When germanium-site boron (B_Ge) in spinel Mg2GeO4 (1 in 8) is calculated with PBEsol, the net μ_spin per cell is 0.999 μ_B and the maximum local spin moment is 0.171 μ_B.

When zinc-site copper (Cu_Zn) in tetragonal ZnRb3H5 in I4/mcm, no. 140 (1 in 4) is calculated with HSE06, the net μ_spin per cell is 1 μ_B and the maximum local spin moment is 0.510 μ_B.

We ran r2SCAN on copper-site cobalt (Co_Cu) (site 2 of 2) in kesterite ZnCu2GeTe4 (1 in 10) (remark: doubtful: the moment doesn't fit the electron count, so bands are partly filled on this k-mesh) and found that its net μ_spin per cell is 2.368 μ_B and its maximum local spin moment is 2.131 μ_B.

We ran HSE06 on Sn substituting for Mn (5-fold site) in Mn4N3 in I4/mmm (1 in 20) and found that its net μ_spin per cell is 1.569 μ_B and its maximum local spin moment is 3.887 μ_B.